| formula | space group | case | functional | remark | isotropic component of the ⁹¹Zr hyperfine tensor [MHz] |
|---|---|---|---|---|---|
| monoclinic ZrO2 | P21/c | Al on Zr's site next to interstitial F, charge -1, spin 1/2, about C1 symmetry, nucleus: Zr with 8 O at 2.05 to 2.36 Å, 2.23 Å from the atom with the most spin | DD-PBE0 on HSE06 geometries | this charge is never the stable one; the isotropic part is numerically unsure by about 3 MHz; the isotropic part lacks core polarization | 12.9 |